Q: What does r2SCAN give for As2Hf4O17Sc2Sr7V2 (I4/mmm, tetragonal)?
A: The site magnetic moment (max.) is 1.71 Bohr magnetons, the net magnetization is 0.00 T and the energy gain of the FM state over the most stable alternative spin configuration is -125 meV per magnetic atom.

Q: What does r²SCAN+rVV10 give for mercury palladium selenide (HgPdSe2) (P42/mmc, tetragonal)?
A: The total magnetic moment per atom is 0.00 μ_B/atom.

Q: What does r²SCAN+rVV10 give for titanium manganese gold phosphide (TiMnAuP) (Amm2, orthorhombic)?
A: The total magnetic moment per atom is 0.00 μ_B/atom.

Q: What does r²SCAN+rVV10 give for TbInZrS5 (P21/c) (remark: 4f moments left out)?
A: The total magnetic moment per atom is 0.00 μ_B/atom.

Q: What does HSE06 give for palladium titanium oxide (PdTi3O8) (Pmmm, orthorhombic)?
A: The calculated bandgap energy is 1.52 eV.

Task: estimate the PBEsol result for Mg2ScTi2VN6 (P3m1).
Answer: volume per atom 9.6 Å³ per atom

Q: What does r²SCAN+U give for zirconium vanadium oxide (ZrV2O5) (C2/c, monoclinic)?
A: The ΔE_f is -2.94 eV per atom.

Task: estimate the a photovoltaic cell's simulation (drift-diffusion, with HSE06's gap and AMSET on r²SCAN's bands) result for indium gallium arsenide (InGa7As8) (F-43m, cubic).
Answer: PCE under the lamp 2.5 %, FF under lamp light 43 %, J_sc/P_in under the lamp 431 mA/W and V_oc under lamp light 0.13 V

Q: What does PBEsol give for cobalt palladium telluride (Co2Pd2Te) (Fdd2, orthorhombic)?
A: The modulus of rigidity (G) is 34 GPa and the E is 97 GPa.

Task: estimate the r2SCAN result for SrFe2TeO6 (Cmc21).
Answer: ΔE_f -1.84 eV per atom

Task: estimate the r²SCAN+rVV10 result for Pd2Au2MoTe5 (P-1).
Answer: site magnetic moment (max.) 0.67 Bohr magnetons, net magnetization 0.00 T, Fermi-level spin polarization magnitude 0.00 % and energy gain of the FM state over the most stable alternative spin configuration -9 meV per magnetic atom

Task: estimate the r²SCAN+rVV10 result for silver metasilicate (Cmc21, orthorhombic).
Answer: mass density 6.12 g/cm^3, energy above the convex hull of competing phases 40 meV/atom and atomisation energy per atom 4.85 eV per atom
In experiments on Ag2SiO3 (orthorhombic, P212121), the density is 6070 kg/m³.

Task: estimate the HSE06 result for Cu5O10P2 (P-1, triclinic).
Answer: ΔE_f -1.44 eV per atom

Q: What does r²SCAN+U give for FeCrO3 (C2/m)?
A: The modulus of rigidity (G) is 62 GPa and the E is 165 GPa.

Q: What does r2SCAN give for tantalum niobium manganese phosphide (TaNb4Mn4P4) (I4/m, tetragonal)?
A: The site magnetic moment (max.) is 2.39 Bohr magnetons, the net magnetization is 0.00 T, the Fermi-level spin polarization magnitude is 0.00 % and the energy gain of the FM state over the most stable alternative spin configuration is -35 meV per magnetic atom.

Q: What does r2SCAN give for the (100) surface of Y4SbO4I (C2/m)?
A: The vacuum work function is 2.46 eV.

Q: What does r2SCAN give for magnesium cobalt germanide (MgCo2Ge2) (I4/mmm, tetragonal)?
A: The volume per atom is 14.7 Å³ per atom.

Task: estimate the r²SCAN+rVV10 result for LaAl(BO3)2 (C2/c).
Answer: ΔE_f -3.17 eV per atom

Task: estimate the r²SCAN+U result for iron ruthenium technetium oxide (FeRuTcO6) (C2, monoclinic).
Answer: mass density 6.23 g/cm^3 and energy above the convex hull of competing phases 56 meV/atom

Q: What does r2SCAN give for As4Ca2S10Si (P-1, triclinic) (no spin)?
A: The mass density is 2.81 g/cm^3 and the atomisation energy per atom is 3.69 eV per atom.

Task: estimate the r2SCAN result for titanium oxide (Ti6O) (P-31m, trigonal).
Answer: calculated bandgap energy 0.00 eV

Q: What does r2SCAN give for thallium tin vanadium oxide (Tl3SnV4O16) (Pmm2, orthorhombic)?
A: The mass density is 6.43 g/cm^3, the energy above the convex hull of competing phases is 125 meV/atom, the atomisation energy per atom is 4.89 eV per atom and the total density of states (TDOS) at E_F is 0.15 per eV per atom.

Q: What does r2SCAN give for potassium sodium scandium oxide (K2NaScO3) (Cmme, orthorhombic)?
A: The mass density is 2.59 g/cm^3, the energy above the convex hull of competing phases is 25 meV/atom and the atomisation energy per atom is 4.46 eV per atom.

Task: estimate the PBEsol+DMFT at 600 K with a fixed double counting result for Ni23B6 (Fm-3m) (double counting: fixed, bands: pbesol, kelvin: 600).
Answer: minimum of the magnetic-ion character at the VBM and at the CBM (DMFT, 0 if gapless or if the gap is set by a wide band) 0.00 %